DFT results

PdF3 (space group R-3c), biaxial ε∥ = +1.2%, (10-10) plane by DFT-r2SCAN => DOS within ~0.2 eV of EF 0.572 states/eV per atom, E(ε) − E(0) 0.519 meV atom⁻¹, average of the two in-plane principal stresses (tension taken as positive) 0.906 GPa
Ga2Al2P3Sb (space group R3m) by MS2 => hole eff. mass (directional harmonic avg.) 0.290 mₑ